Electrons in BaPdS2 in Cmcm was studied in HSE06 with spin–orbit coupling, where its Seebeck coefficient (1e+18 cm⁻³ doping, 600 K) equals -525 uV/K, its Seebeck coefficient (1e+19 cm⁻³ doping, 600 K) equals -331 uV/K, its Seebeck coefficient (1e+20 cm⁻³ doping, 600 K) equals -173 uV/K and its Seebeck coefficient (1e+21 cm⁻³ doping, 600 K) equals -105 uV/K. LaAlTe2 in Pm was studied in r²SCAN+rVV10 and r²SCAN (remark: signs depend on the cell's orientation), where its piezoelectric constant d11 equals 12.2 pC/N, its piezoelectric constant d12 equals -7.9 pC/N, its piezoelectric constant d13 equals -1.2 pC/N, its piezoelectric constant d15 equals 0.5 pC/N, its piezoelectric constant d24 equals -13.5 pC/N and its piezoelectric constant d26 equals -3.1 pC/N. Within r2SCAN, GeNb2O6 in Cc is found to have a largest ωLO among the polar modes of 925 cm-1. Within r2SCAN, CuTa2O6 in P4_2/mnm (remark: has imaginary modes; without LO-TO splitting) is found to have a maximum zone-center phonon frequency (no LO-TO splitting) of 911 cm-1. The Ba 3d core level of BaTi2O5 in Pnma (reference: barium, in space group 229) was studied in r2SCAN, where its binding energy EB (E_VBM = 0) equals 777.57 eV, its core-level shift equals -2.93 eV, its ΔBE (initial-state contribution) equals -4.88 eV and its final-state contribution to the core-level shift equals 1.95 eV. Within HSE06, Pd(NO3)2 in P2_1/c is found to have an ε∞ of 3.26, an index of refraction (n) of 1.81, a birefringence magnitude of 0.196, a below-bandgap Fresnel reflectance of 0.082 and a high-frequency polarizability α∞ of 10.8 Å³ per formula unit. Within r2SCAN, Eu2TiO5 in Pnma (evaluated at temperature T = 300 K) is found to have an ω at 50% κph accumulation of 48 cm-1 and an ω at 90% κph accumulation of 159 cm-1. Within HSE06, Sr3TiO5 in I4/mcm is found to have an ε∞ of 3.51, an index of refraction (n) of 1.87, a birefringence magnitude of 0.039, a below-bandgap Fresnel reflectance of 0.093 and a high-frequency polarizability α∞ of 14.8 Å³ per formula unit. Electrons in Zn4Se3S in R3m was studied in r²SCAN with spin–orbit coupling, where its Seebeck coefficient (1e+18 cm⁻³ doping, 600 K) equals -341 uV/K, its Seebeck coefficient (1e+19 cm⁻³ doping, 600 K) equals -160 uV/K and its Seebeck coefficient (1e+20 cm⁻³ doping, 600 K) equals -49 uV/K. Within r²SCAN+rVV10, In2TeSe2 in I4_1md is found to have a percentage change in lattice constant a for a volume change of 1% of 0.30 and a Δc/c (%) per 1% ΔV/V of 0.41. Within r²SCAN with spin–orbit coupling, holes in IrBi2 in P21/c (remark: The undoped crystal's own electrons and holes change the coefficient by 10 μV/K or more up to 10²⁰ per cm³ at 300 K, up to 10²⁰ at 600 K and up to 10²¹ at 900 K, and the second set's often at heavier doping and lower temperature too. Those values, of which some even have their sign reversed, hang on the overlap, and on giving electrons and holes the same relaxation time. HSE06 gives these bands a gap of 0.07 eV) is found to have a Seebeck coefficient (1e+18 cm⁻³ doping, 600 K) of 15 uV/K, a Seebeck coefficient (1e+19 cm⁻³ doping, 600 K) of 31 uV/K, a Seebeck coefficient (1e+20 cm⁻³ doping, 600 K) of 130 uV/K and a Seebeck coefficient (1e+21 cm⁻³ doping, 600 K) of 101 uV/K. Within r2SCAN, Ag2ScAlO4 in P-3m1 (evaluated at temperature T = 600 K) is found to have a heat-carrier mean free path (median) of 12 nm, a median speed of heat-carrying phonons of 4.4 km s⁻¹ and a median phonon scattering time for heat-carrying modes of 2.9 ps. Within r²SCAN+rVV10, Ba2YScS5 in Cmc2_1 (evaluated at temperature T = 600 K) is found to have a heat-carrier mean free path (median) of 14 nm, a median speed of heat-carrying phonons of 2.3 km s⁻¹ and a median phonon scattering time for heat-carrying modes of 5.9 ps. Ba3(PSe4)(PO4) in P-1 was studied in r2SCAN, where its average Ba vibrational frequency ωav equals 85 cm-1, its average P vibrational frequency ωav equals 505 cm-1, its average O vibrational frequency ωav equals 466 cm-1 and its average Se vibrational frequency ωav equals 125 cm-1. CoTeO4 in P2_1/c was studied in HSE06, where its ε∞ equals 4.36, its index of refraction (n) equals 2.09, its birefringence magnitude equals 0.094, its below-bandgap Fresnel reflectance equals 0.124 and its high-frequency polarizability α∞ equals 8.49 Å³ per formula unit. Within r²SCAN with spin–orbit coupling, holes in HfTi2O6 in C2/m is found to have a Seebeck coefficient (1e+18 cm⁻³ doping, 600 K) of 825 uV/K, a Seebeck coefficient (1e+19 cm⁻³ doping, 600 K) of 627 uV/K, a Seebeck coefficient (1e+20 cm⁻³ doping, 600 K) of 431 uV/K and a Seebeck coefficient (1e+21 cm⁻³ doping, 600 K) of 248 uV/K. CuAlTeSe in Cc was studied in r2SCAN, where its maximum e33 over all directions equals 0.04 C/m², its maximum longitudinal piezoelectric coefficient d33* equals 0.7 pC/N, its highest piezoelectric d constant for shear deformation equals 1.1 pC/N, its magnitude of the hydrostatic piezoelectric strain constant equals 0.1 pC/N, its maximum longitudinal piezoelectric voltage coefficient g33* equals 8.6 mV m/N and its largest electromechanical coupling k_t² equals 0.0 %. In experiments on Ni2Si (Pnma), the plasma energy is 2.4 eV (optical). Ni2Si in Pmmn was studied in r2SCAN, where its plasma frequency equals 4.3 eV, its r.m.s. band velocity at the Fermi level equals 0.46 ×10⁶ m/s, its ω_log equals 21 meV, its coupling-weighted RMS phonon energy equals 26 meV, its EPC constant λ × second moment of the phonon energy ⟨ω²⟩ equals 130 meV² and its phonon energy ħω where cumulative λ(ω) reaches λ/2 equals 21 meV. Y2FeO5 in Pnma was studied in r²SCAN+U, where its √⟨u_a²⟩ of Y at 298 K equals 0.071 Å, its root mean square displacement (RMSD) of Y along the crystallographic b axis at 298 K equals 0.063 Å, its Y c-axis RMS displacement at 298 K equals 0.071 Å, its √⟨u_a²⟩ of Fe at 298 K equals 0.066 Å, its root mean square displacement (RMSD) of Fe along the crystallographic b axis at 298 K equals 0.065 Å and its Fe c-axis RMS displacement at 298 K equals 0.059 Å. Within r²SCAN+U, Cu2NiO2 in C2/c (evaluated at temperature T = 300 K) is found to have a frequency ω at which the normalized cumulative κL of 100 nm grains reaches 50% of 69 cm-1 and a frequency ω at which the normalized cumulative κL of 100 nm grains reaches 90% of 227 cm-1. Within PBEsol, GdNiGe2 in Cmcm is found to have a ρa(300 K) of 22 μΩ-cm, a b-axis resistivity at 300 K of 53 μΩ-cm and a resistivity parallel to c at 300 K of 23 μΩ-cm. Within HSE06, Rb2Te2 in P-62m is found to have an ε∞ of 3.94, an index of refraction (n) of 1.99, a birefringence magnitude of 0.622, a below-bandgap Fresnel reflectance of 0.109 and a high-frequency polarizability α∞ of 22.1 Å³ per formula unit. Within r²SCAN with spin–orbit coupling, holes in SrH4P2O6 in P-1 (remark: The holes are so heavy that they may hop rather than move in bands, which the calculation assumes) is found to have a peak τ-scaled power factor σS²/τ at 300 K of 11 ×10¹⁰ W/(m K² s), a peak τ-scaled power factor σS²/τ at 600 K of 13 ×10¹⁰ W/(m K² s) and a peak τ-scaled power factor σS²/τ at 900 K of 12 ×10¹⁰ W/(m K² s). Tl3V5O14 in P31m was studied in r2SCAN, where its largest ωLO among the polar modes equals 1050 cm-1.